Simulation summary

PtCu [C2, no. 5] by PBEsol → energy of formation -0.1 eV/atom
Hf3Zr2N5 [R-3m] by LDA → energy of formation -2.4 eV/atom
Al$_{6}$PNAs$_{4}$ [Pmm2, no. 25] by PBEsol → energy of formation -0.5 eV/atom
B20 RuGe [P213] by PET-MAD-S 1.6 (machine-learned potential) → energy of formation -0.3 eV/atom
Sc2In3Al3N8 [Cmm2] by PBE → energy of formation -0.8 eV/atom
GeScSbTe$_{4}$ [R3m, no. 160] by rev-vdW-DF2 → energy of formation -0.5 eV/atom
ScAl$_{4}$BN$_{6}$ [P3m1, no. 156] by WC (remark: doubtful: it includes the strain energy of another functional's geometry) → energy of formation -1.5 eV/atom
CuGaAl [F-43m] by optB86b-vdW → energy of formation -0.1 eV/atom
Nd$_{2}$Mn$_{6}$Fe$_{6}$P$_{7}$ [P$\bar{6}$, no. 174] by PBE → energy of formation -0.6 eV/atom
KCuMnF$_{6}$ [P$\bar{1}$, no. 2] by PBE+U → energy of formation -2.6 eV/atom
TlGaTeSe [Ama2, no. 40] by PBEsol → energy of formation -0.4 eV/atom
Au2PtSnO4 [P-3m1] by PW91 (remark: doubtful: it includes the strain energy of another functional's geometry) → energy of formation -0.4 eV/atom
ordered K$_{0.5}$Rb$_{0.5}$Au [Fm$\bar{3}$m, no. 225] by PET-OMAD-S (machine-learned potential) → energy of formation -0.1 eV/atom
CaPbHf$_{2}$O$_{6}$ [P4/mmm, no. 123] by PBEsol → energy of formation -3.0 eV/atom
Ca$_{2}$AuAlO$_{4}$ [P4/mmm, no. 123] by LDA (remark: doubtful: it includes the strain energy of another functional's geometry) → energy of formation -2.3 eV/atom
Ca$_{3}$GeS [Pm$\bar{3}$m, no. 221] by PBE → energy of formation -0.9 eV/atom
NbOTe [Cmmm, no. 65] by MACE-MPA-0 (machine-learned potential) → energy of formation -1.3 eV/atom
ordered MgS$_{0.6}$Se$_{0.4}$ [R3m, no. 160] by PBEsol → energy of formation -1.3 eV/atom
Mg$_{3}$CdGe$_{4}$O$_{8}$ [Pm, no. 6] by PBE → energy of formation -1.6 eV/atom
Ti8N5 [P-4m2] by r2SCAN → energy of formation -1.6 eV/atom
NbW$_{2}$MoS$_{8}$ [Pmm2, no. 25] by LDA → energy of formation -1.2 eV/atom
CSiO4 [F-43m] by LDA → energy of formation -1.9 eV/atom
ordered Sn$_{0.125}$Ge$_{0.875}$ [Amm2, no. 38] by MS2 (remark: doubtful: it includes the strain energy of another functional's geometry) → energy of formation 0.1 eV/atom
Gd$_{3}$NiSn$_{2}$ [Pnma, no. 62] by PBE+U → energy of formation -0.7 eV/atom